Computed values

Task: estimate the B3LYP-D4/C-PCM result for the second intermediate in the aqueous cleavage of the In-O bond of In(OH)2(H2O)-OSi(OH)3 (a cluster model of a silicate of In) by HF (3 further explicit waters, etchant at 1 mol/L, a path on which the metal first binds the new group; at this point: with the bond whole and a new group other than water on the metal).
Answer: In-O distance (bond to the leaving group) 2.379 Å, In-F distance (new bond) 2.082 Å and angle between the new bond and the bond to the leaving group 179 degrees

Q: What does ωB97M-V//r2SCAN+rVV10 give for B2H6 adsorbed on amorphous Al2O3 with 7.2 OH per nm² (1.11 nm² cell) (remark: not checked against measurements; includes a surface proton's move; one patch of a glass that a learned potential made; the slab has a lower form)?
A: The molecular adsorption energy (negative if bound) is -0.56 eV.

Q: What does transition-state theory on HSE06-D3(BJ)//r2SCAN+rVV10 give for the etch step *TiF + HF(g) → *TiF-F + H (on 1 O) (HF splitting its H-F bond; once the site has reacted with 1 HF) on clean anatase TiO2(101) (1.16 nm² surface cell) (remark: not checked against measurements)?
A: The log10 of the rate of crossing the barrier in s⁻¹ (from the gas at 1 Torr, per free site, 250 °C) is -2.1, the log10 of the rate of crossing the barrier in s⁻¹ (from the gas at 1 Torr, per free site, 600 °C) is -0.2, the log10 of the rate constant of crossing the barrier in s⁻¹ (from the adsorbed state, 25 °C) is -6.1, the log10 of the rate constant of crossing the barrier in s⁻¹ (from the adsorbed state, 250 °C) is 2.1 and the log10 of the rate constant of crossing the barrier in s⁻¹ (from the adsorbed state, 600 °C) is 6.5.

Task: estimate the rev-vdW-DF2 result for transfer of the (CH3)3CN ligand from adsorbed Mo((CH3)3CN) to the Mo(321) surface, giving Mo* and (CH3)3CN* (remark: this method missed its lab check).
Answer: activation barrier from the adsorbed reactant 0.64 eV

Task: estimate the LAK on r2SCAN geometries result for Si (Fd-3m) with As on 1.56% of the Si sites (7.7×10²⁰ cm⁻³) (periodic array of neutral dopants, at the undoped r2SCAN lattice, no spin-orbit coupling) (remark: the same calculation in HSE06 missed its lab check).
Answer: calculated change in the band gap (undoped host with as many electrons in jellium) -0.004 eV, optical effective mass (undoped host with as many electrons in jellium) 0.375 m_e and unscreened plasma energy (undoped host with as many electrons in jellium) 1.69 eV

Task: estimate the r2SCAN+rVV10 result for BCl3 adsorbed on α-quartz SiO2(0001) with 9.7 geminal silanols per nm² (coverage 0.70 per nm², intact).
Answer: shortest bond from adsorbate B to surface O 1.55 Å, shortest hydrogen bond (O-H···Cl, from the surface's H to the acceptor) 2.18 Å and largest change in B-Cl bond length on adsorption 0.115 Å

Task: estimate the HSE06 ΔSCF on r2SCAN geometries result for an In atom (with a share of the trapped electrons; neighbours O at 2.20, 2.25, 2.26, 2.27 and 2.38 Å; nearest metal Zn at 2.72 Å; 2.13 Å from the defect) at an O vacancy holding one H (charge -1; as H on metal; the missing O was bonded to 1 In and 3 Zn; nearest metals Zn at 1.5 Å, Zn at 2.0 Å, Zn at 2.1 Å, In at 2.1 Å and In at 3.5 Å) in In-Zn-O in the amorphous phase (In:Zn at. ratio 1:3) (remark: not checked against measurements; a learned potential made the glass; it may ionize in a larger cell; metals trap two of the electrons, and in HSE06 such forms are almost never as stable as charge +1; without the cell's charged background, about 0.2 eV higher per unit of positive charge).
Answer: core-level In 3d binding-energy shift (relative to its element's mean in the defect-free film) -0.43 eV

Q: What does r2SCAN+rVV10 give for AlN in the flat-layer P6_3/mmc-type hexagonal structure (planarity imposed), with Zn on 25% and V on 12.5% of cation sites (no applied stress, one SQS realization with cell contents Al30Zn12V6N48)?
A: The effective coordination number of Al is 4.4, the mean bond length of Al is 1.937 Å, the effective coordination number of V is 4.0, the mean bond length of V is 1.870 Å, the effective coordination number of Zn is 4.3 and the mean bond length of Zn is 2.042 Å.

Task: estimate the rev-vdW-DF2 result for C2H2 adsorbed on Si-terminated hexagonal MoSi2(10-11) (remark: this method missed its lab check).
Answer: adsorption energy (negative if bound) -2.75 eV and formation energy (against CH4(g) and H2(g)) 1.76 eV

Task: estimate the LAK result for PdBi2 (space group I4/mmm) (r2SCAN structure) (remark: without dispersion, so weakly bound layers or chains may lie too far apart; the lattice has imaginary phonons at 295 K in one or more functionals).
Answer: ballistic conductance per area (across the (001) plane) 0.521 ×10¹⁵ S/m², ballistic conductance per area (across the (100) plane) 0.600 ×10¹⁵ S/m², ballistic conductance per area (across the (110) plane) 0.644 ×10¹⁵ S/m², ballistic conductance per area (across the (101) plane) 0.606 ×10¹⁵ S/m² and ballistic conductance per area (across the (111) plane) 0.643 ×10¹⁵ S/m²

Task: estimate the transition-state theory on r2SCAN+rVV10 result for one He atom in amorphous SiBCN (hydrogen content 8 at.%, cell composition Si28B24N54C8H10) (bottleneck ring of one model cell (3 Si, 4 B, 1 C, 6 N), center-to-nearest-atom distance 1.46 Å in the undisturbed glass, minimum contact distance 1.74 Å (He···H)) (remark: not checked against measurements; the glass is a bond-switching model; uncertain by an order of magnitude or more; a real film may be far more permeable).
Answer: log10 of the permeability in mol/(m s Pa) (that cell's, dilute gas, 25 °C) -21.2, log10 of the permeability in mol/(m s Pa) (that cell's, dilute gas, 200 °C) -18.2 and log10 of the permeability in mol/(m s Pa) (that cell's, dilute gas, 400 °C) -16.7

Q: What does PBEsol give for Pd3Pb2Se2 (space group R-3m) (r2SCAN structure)?
A: The product ρλ of resistivity and mean free path (constant mean free path, along a) is 39.5 ×10⁻¹⁶ Ω m², the product ρλ of resistivity and mean free path (constant mean free path, along c) is 29.7 ×10⁻¹⁶ Ω m² and the product ρλ of resistivity and mean free path (constant mean free path, from the conductivity's mean over directions) is 35.6 ×10⁻¹⁶ Ω m².

Q: What does scalar-relativistic r2SCAN give for an isolated pair of neutral P and Sn atoms (lowest electronic state found, relative to the separate atoms) (remark: not checked against measurements)?
A: The interaction energy (0.6 Å apart) is 817.5 eV, the interaction energy (0.7 Å apart) is 498.1 eV, the interaction energy (0.8 Å apart) is 300.2 eV, the interaction energy (0.9 Å apart) is 184.7 eV, the interaction energy (1 Å apart) is 117.4 eV and the interaction energy (1.1 Å apart) is 76.70 eV.

Task: estimate the a mean-field microkinetic model on r2SCAN+rVV10//rev-vdW-DF2 (worse than guessing on published processes) result for Ir(acac)3-based thermal ALD of iridium on iridium (111) with CH3CH2OH as the reactant gas (doses: 10 Pa for 2 s then 100 Pa for 10 s, with 5 s purges, acac: acetylacetonate) (remark: this model missed its lab check; the model has no sink for the precursor's carbon, so any that stays limits growth; no growth of Ir, with solid C favoured; that may be false, as this functional puts deposition too far uphill).
Answer: net Ir growth per cycle (100 °C) 0.00 atoms/nm², net Ir growth per cycle (200 °C) 0.00 atoms/nm², net Ir growth per cycle (300 °C) 0.00 atoms/nm² and net Ir growth per cycle (400 °C) 0.00 atoms/nm²

Task: estimate the ωB97X-D3(BJ) result for the transition state for the gas-phase ligand-exchange reaction Ga(CH3)3 + SiH2Cl2 → GaH(CH3)2 + SiHCl2CH3 (on the singlet surface).
Answer: Si-C distance (forming bond) 2.22 Å and Si-C Mayer bond order (forming bond) 0.60

Task: estimate the transition-state theory on optB88-vdW//r2SCAN+rVV10 result for the reaction [C4H9O3P]H* + HfCl4 → [C4H9O3P]HfCl3* + HCl at a full inhibitor layer of butylphosphonic acid (bound by BuPO3H2 + OH* → PC4H10O3* + H2O; 5.6 per nm²) on native copper oxide modeled as Cu2O(100) with 5.6 bridging OH nm⁻² (10 Pa gas pressure, 1.43 nm² cell) (remark: not checked against measurements; from a constrained structure, not a true saddle; the final products' energy is unknown; with estimated vibrations).
Answer: log10 of the net rate per site in s⁻¹, ignoring competing reactions (150 °C) -48.1, log10 of the net rate per site in s⁻¹, ignoring competing reactions (250 °C) -39.0 and log10 of the net rate per site in s⁻¹, ignoring competing reactions (350 °C) -32.7